Computed values

ScAu2Zn2Ga2 (R-3m)
functional: DFT (r2SCAN)
interband ε2 (3 eV): 14
interband ε2 (5 eV): 7.1

PdPt2Y2 (P4/mbm)
functional: DFT (r2SCAN)
interband ε2 (0.5 eV): 57
interband ε2 (0.75 eV): 50
interband ε2 (1 eV): 25
interband ε2 (1.25 eV): 19
interband ε2 (1.5 eV): 17
interband ε2 (2 eV): 16

Au4GaAl (P21/c)
functional: DFT (r2SCAN)
interband ε2 (0.5 eV): 72
interband ε2 (0.75 eV): 39
interband ε2 (1 eV): 27
interband ε2 (1.25 eV): 31
interband ε2 (1.5 eV): 30
interband ε2 (2 eV): 19

CuLa2S4 (P2_1/m)
functional: DFT (r2SCAN)
interband ε2 (0.5 eV): 0.00
interband ε2 (0.75 eV): 0.01
interband ε2 (1 eV): 0.18
interband ε2 (1.25 eV): 0.69
interband ε2 (1.5 eV): 1.0
interband ε2 (2 eV): 1.5

Ga2MnRh4V (P4/mmm)
functional: DFT (r2SCAN)
interband ε2 (3 eV): 19
interband ε2 (5 eV): 8.9

Au8CaPt4 (I4/mmm)
functional: DFT (r2SCAN)
interband ε2 (0.5 eV): 79
interband ε2 (0.75 eV): 55
interband ε2 (1 eV): 34
interband ε2 (1.25 eV): 22
interband ε2 (1.5 eV): 19
interband ε2 (2 eV): 15

Ti2FeAl (P4/mmm)
functional: DFT (r2SCAN)
interband ε2 (3 eV): 18
interband ε2 (5 eV): 7.0

Al5GaTi4 (P4/m)
functional: DFT (r2SCAN)
interband ε2 (3 eV): 13
interband ε2 (5 eV): 12

LaPPd (P6_3/mmc)
functional: DFT (r2SCAN)
interband ε2 (0.5 eV): 0.80
interband ε2 (0.75 eV): 1.6
interband ε2 (1 eV): 1.9
interband ε2 (1.25 eV): 4.7
interband ε2 (1.5 eV): 15
interband ε2 (2 eV): 19

B2SnTa3 (P6_3/mmc)
functional: DFT (r2SCAN)
interband ε2 (3 eV): 15
interband ε2 (5 eV): 14

LaHfSn3 (P63/mmc)
functional: DFT (r2SCAN)
interband ε2 (3 eV): 16
interband ε2 (5 eV): 8.4

Al3Hf5Zr (P6_3/mcm)
functional: DFT (r2SCAN)
interband ε2 (0.5 eV): 28
interband ε2 (0.75 eV): 18
interband ε2 (1 eV): 26
interband ε2 (1.25 eV): 27
interband ε2 (1.5 eV): 25
interband ε2 (2 eV): 17

SmCo2B2 (I4/mmm)
functional: DFT (r2SCAN)
interband ε2 (3 eV): 8.7
interband ε2 (5 eV): 7.8

InPo2Y (R-3m)
functional: r2SCAN+rVV10
interband ε2 (3 eV): 21
interband ε2 (5 eV): 6.3

rock-salt CTh
functional: DFT (r2SCAN)
interband ε2 (0.5 eV): 15
interband ε2 (0.75 eV): 19
interband ε2 (1 eV): 21
interband ε2 (1.25 eV): 19
interband ε2 (1.5 eV): 16
interband ε2 (2 eV): 11

AuBa2In4Pt (Amm2)
functional: DFT (r2SCAN)
interband ε2 (0.5 eV): 52
interband ε2 (0.75 eV): 39
interband ε2 (1 eV): 23
interband ε2 (1.25 eV): 20
interband ε2 (1.5 eV): 21
interband ε2 (2 eV): 16

AlLa5 (Cmmm)
functional: DFT (r2SCAN)
interband ε2 (0.5 eV): 115
interband ε2 (0.75 eV): 70
interband ε2 (1 eV): 57
interband ε2 (1.25 eV): 54
interband ε2 (1.5 eV): 38
interband ε2 (2 eV): 22

Mo5Rh6W (Cmmm)
functional: DFT (r2SCAN)
interband ε2 (3 eV): 29
interband ε2 (5 eV): 11

Al2Ba (P6/mmm)
functional: DFT (r2SCAN)
interband ε2 (3 eV): 11
interband ε2 (5 eV): 6.2

AgGe4La2Ni3 (P-4m2)
functional: DFT (r2SCAN)
interband ε2 (0.5 eV): 49
interband ε2 (0.75 eV): 38
interband ε2 (1 eV): 29
interband ε2 (1.25 eV): 20
interband ε2 (1.5 eV): 16
interband ε2 (2 eV): 13

La2Ni2Zn (P4/mbm)
functional: DFT (r2SCAN)
interband ε2 (3 eV): 10
interband ε2 (5 eV): 6.6

Ho3Os (Pnma)
functional: DFT (r2SCAN)
interband ε2 (3 eV): 16
interband ε2 (5 eV): 6.6

Ca3Pd2Si4 (C2/m)
functional: DFT (r2SCAN)
interband ε2 (0.5 eV): 48
interband ε2 (0.75 eV): 29
interband ε2 (1 eV): 19
interband ε2 (1.25 eV): 16
interband ε2 (1.5 eV): 13
interband ε2 (2 eV): 11

BDy5Ge3 (P6_3/mcm)
functional: DFT (r2SCAN)
interband ε2 (3 eV): 12
interband ε2 (5 eV): 9.6

Y5ZnAl4 (P4/mmm)
functional: DFT (r2SCAN)
interband ε2 (3 eV): 16
interband ε2 (5 eV): 4.2

CuPZr (I4/mmm)
functional: DFT (r2SCAN)
interband ε2 (3 eV): 13
interband ε2 (5 eV): 10

Sr3Pt7Au2 (R-3m)
functional: DFT (r2SCAN)
interband ε2 (0.5 eV): 53
interband ε2 (0.75 eV): 24
interband ε2 (1 eV): 30
interband ε2 (1.25 eV): 38
interband ε2 (1.5 eV): 35
interband ε2 (2 eV): 22

CsIrRhSb2 (I-4m2)
functional: r2SCAN+rVV10
interband ε2 (0.5 eV): 4.5
interband ε2 (0.75 eV): 7.4
interband ε2 (1 eV): 7.8
interband ε2 (1.25 eV): 7.7
interband ε2 (1.5 eV): 8.6
interband ε2 (2 eV): 15

AuPuRh2 (P4/mmm)
functional: DFT (r2SCAN)
interband ε2 (0.5 eV): 27
interband ε2 (0.75 eV): 18
interband ε2 (1 eV): 13
interband ε2 (1.25 eV): 11
interband ε2 (1.5 eV): 15
interband ε2 (2 eV): 18

ScZr2 (C2/m)
functional: DFT (r2SCAN)
interband ε2 (3 eV): 15
interband ε2 (5 eV): 7.2

Al2AuBa (Cmcm)
functional: DFT (r2SCAN)
interband ε2 (3 eV): 11
interband ε2 (5 eV): 5.7

As4Au2La3 (C2/m)
functional: r2SCAN+rVV10
interband ε2 (3 eV): 13
interband ε2 (5 eV): 8.0